α-ScO(OH) [Pnma]
functional: HSE06 hybrid DFT
calculated minimum direct band gap: 6.61 eV
ρ$_{calc}$: 3.27 g cm⁻³
formation energy ΔE$_{cp}$ relative to the most competing phases: -3 meV/atom
expt.: ScO(OH) (orthorhombic, Cmcm): density 3020 kg/m³

ordered MgTe$_{0.2}$Se$_{0.8}$ [I$\bar{4}$, #82]
functional: HSE06 hybrid DFT
calculated E$_g$: 3.42 eV

GdLi$_3$Sb$_2$ [P$\bar{3}$m1, #164]
functional: r2SCAN meta-GGA
ΔE$_f$: -0.96 eV atom⁻¹

STe$_2$Y$_2$ [Fddd, #70]
functional: r2SCAN+rVV10
compression modulus: 43 GPa